First-principles data

Calculations on the reaction [C5H4N]* + Mo(PhEt)2 → [C5H4N]Mo(PhEt)* + PhEt (Mo(PhEt)2 = bis(ethylbenzene)molybdenum) at a full inhibitor layer of pyridine (bound by pyridine → C5H4N* + ½ H2; 4.5 per nm²), less one molecule per cell, on bare TiN(100) (1.78 nm² cell) with r²SCAN+rVV10 (remark: not checked against measurements; from a constrained structure, not a true saddle) yield an ETS − EIS, with the adsorbed state as initial state (IS) of 2.61 eV. With HSE06-D3(BJ)//r²SCAN+rVV10 with a CCSD(T) cluster correction, we obtain for the reaction SiH2Cl2(g) → SiHCl2* + H* (dissociative adsorption) at the two atoms of the upper terrace's last dimer (bare Si and bare Si) on 2×1-reconstructed Si(001) with rebonded SB steps, otherwise H-terminated (4.73 nm² surface cell) (remark: r2SCAN+rVV10 missed its lab check on barriers) a surface reaction barrier from the adsorbed reactant, E_act of 0.44 eV, a transition-state energy relative to the separated reactants of 0.05 eV, a reverse reaction barrier of 2.37 eV and a maximum uphill energy along the reaction pathway, from any state to any later one of 0.44 eV. With HSE06-D3(BJ)//r²SCAN+rVV10, we obtain for the reaction N-H* + AlH3(NMe3) → N-AlH2(NMe3)* + H2 (AlH3(NMe3) = trihydrido(trimethylamine)aluminium) on amorphous Si3N4 with 4.3 NH2 and 4.3 NH per nm² (1.16 nm² cell) (remark: r2SCAN+rVV10 missed its lab check on barriers; its edge-sharing tetrahedra may be unusually reactive; one patch of a glass that a learned potential made; the slab has a lower form) an ETS − EIS, with the adsorbed state as initial state (IS) of 1.16 eV and a transition-state energy relative to the separated reactants of -0.05 eV. With RPBE//r²SCAN+rVV10, we obtain for the etch step (*O)3SiCl + H2O(g) → (*O)2SiCl(OH) + *OH (H2O breaking the Si-O back bond) on hydroxylated (101) face of α-cristobalite (SiO2) bearing 4.9 Q³ silanols per nm² (1.63 nm² surface cell) (remark: r2SCAN+rVV10 missed its lab check on barriers; a higher saddle may lie on the way) an E(TS) − E(adsorbed reactants) of 1.84 eV, a transition-state energy relative to the separated reactants of 1.51 eV and an activation energy of the reverse reaction of 1.16 eV. Calculations on the reaction Si-H* + aniline → Si-NHPh* + H2 on H-terminated 4H-SiC(0001) (one H per surface Si atom) (0.98 nm² supercell) with ωB97M-V//r²SCAN+rVV10 (remark: r2SCAN+rVV10 missed its lab check on barriers; on the hexagonally stacked one of this polytype's two terraces) yield an ETS − EIS, with the adsorbed state as initial state (IS) of 2.19 eV and a transition-state energy relative to the separated reactants of 1.62 eV. Calculations on the etch step CH3F(g) → CH3 (on 2 Ni) + F (on 1 Si) (CH3F breaking its C-F bond) on (010)-oriented NiSi with a bare surface (Pnma axes, b shorter than a and c) (1.13 nm² surface cell) with rev-vdW-DF2//r²SCAN+rVV10 (remark: not checked against measurements; the surface is metastable, as it has a lower form) yield a forward activation barrier starting from the adsorbed reactant of 0.49 eV, a transition-state energy relative to the separated reactants of 0.27 eV, an Ea,rev of 2.22 eV and an effective activation energy Ea,eff (largest uphill climb from any state to a later one) of 0.49 eV. With r²SCAN+rVV10, we obtain for the etch step (*Ge)2(*GeF)SiF + H(g) → (*Ge)2SiHF + *GeF• (H• breaking the Si-Ge dimer bond, from the Si side) on Si0.5Ge0.5(100)-(2×1), with one F on each dimer atom (at a site where one Si atom starts bonded to F at 1.59, Ge at 2.38, Ge at 2.39, Ge at 2.46 Å, 1.22 nm² cell) (remark: this method missed its lab check on barriers; no saddle was found; one random arrangement of the alloy; semilocal DFT tends to lower or remove radicals' barriers) an ETS − EIS of 0.00 eV. With HSE06-D3(BJ)//r²SCAN+rVV10 with a ωB97M-V cluster correction, we obtain for the etch step (*Ge)(*GeH)2GeH + HCl(g) → (*Ge)(*GeH)GeHCl + *GeH2 (HCl breaking the Ge-Ge chain bond) on H/Ge(110) at a coverage of one H on every top-layer Ge atom (1.36 nm² surface cell) (remark: r2SCAN+rVV10 missed its lab check on barriers) an E(TS) − E(adsorbed reactants) of 2.16 eV, a transition-state energy relative to the separated reactants of 2.02 eV, an activation energy of the reverse reaction of 1.68 eV and a largest energy rise from any state to a later one on the reaction profile (overall barrier) of 2.16 eV. With r²SCAN+rVV10, we obtain for the reaction Cl* + H* → HCl(g) (recombinative desorption) at a threefold atom at the trench's edge and the dimer atom that it bears (Ga-Cl and As-H) on otherwise bare β2(2×4)-reconstructed GaAs(001) surface (2.55 nm² surface cell) (remark: this method missed its lab check on barriers) an activation energy barrier (Ea) of 1.27 eV, a barrier for the back reaction of the adsorbed products of 0.17 eV and an overall kinetic barrier for reaction and desorption (largest cumulative climb between any state and a later one) of 1.43 eV. Calculations on the reaction O-H* + AlMe2(OiPr) → O-AlMe(OiPr)* + CH4 (first ligand exchange) on hydroxylated monoclinic HfO2(-111), with 2.3 terminal OH and 2.3 bridging OH per nm² (1.31 nm² supercell) with RPBE//r²SCAN+rVV10 (remark: r2SCAN+rVV10 missed its lab check on barriers) yield an E(TS) − E(adsorbed reactants) of 0.55 eV, a transition-state energy relative to the separated reactants of -0.36 eV and a transition-state energy relative to the adsorbed products of 2.04 eV. With RPBE//r²SCAN+rVV10, we obtain for the reaction O-H* + Hf(NEtMe)4 → O-Hf(NEtMe)3* + HNEtMe (first ligand exchange) on hydroxylated wurtzite ZnO(10-10), with 3.0 terminal OH, 3.0 bridging OH and 3.0 H2O per nm² (1.34 nm² cell) (remark: r2SCAN+rVV10 missed its lab check on barriers; a barrierless path may exist) a surface reaction barrier from the adsorbed reactant, E_act of 0.00 eV, a transition-state energy relative to the separated reactants of 1.32 eV and a barrier for the back reaction of the adsorbed products of 0.36 eV. With r²SCAN+rVV10, we obtain for the reaction O-H* + (O)2MoF4* → (O)3MoF3* + HF (later ligand exchange; following O-H* + MoF6 → O-MoF5* + HF and then O-H* + O-MoF5* → (O)2MoF4* + HF; the grafted Mo is bonded to two O and one OH of the surface) on (0001)-oriented α-Al2O3 with a hydroxylated surface, 15.3 bridge-bonded OH per nm² (1.37 nm² surface cell) (remark: this method missed its lab check on barriers) an activation energy barrier (Ea) of 0.80 eV, a barrier for the back reaction of the adsorbed products of 0.45 eV and an overall kinetic barrier for reaction and desorption (largest cumulative climb between any state and a later one) of 1.06 eV. Calculations on the reaction BuSH → SBu* + H* (by S-H scission; BuSH = butanethiol) on bare Cu(110) slab (1.08 nm² supercell) with r²SCAN+rVV10 (remark: this method missed its lab check on barriers) yield an ETS − EIS, with the adsorbed state as initial state (IS) of 0.27 eV and a transition-state energy relative to the separated reactants of -1.11 eV.